Simulation summary

When CoPdPt3 (space group #12) is calculated with r²SCAN, the abs(CQ) for Pd is 34.6 MHz and the highest NQR transition frequency for Pd is 9.50 MHz.
When KGaH3BP2O10 (space group #15) is calculated with r²SCAN, the electron effective mass is 0.54 m_0.
We ran r2SCAN+U on LiHf2VF11 (space group #12) and found that its Li-site Vzz is -0.198 ×10²¹ V/m², its electric field gradient asymmetry η at the lithium nucleus is 0.77, its abs(CQ) for Li is 0.191 MHz, its highest NQR transition frequency for Li is 0.105 MHz, its Hf-site Vzz is 19.3 ×10²¹ V/m² and its electric field gradient asymmetry η at the hafnium nucleus is 0.31.
When LiFeMoO4Cl (space group P21/m) is calculated with r2SCAN+U, the shear modulus is 24.7 GPa, the Young's modulus is 64.9 GPa, the Poisson ratio is 0.31, the crystallographic density Dx is 3.47 g/cm³, the bulk modulus B is 54.8 GPa and the universal elastic anisotropy index is 0.83.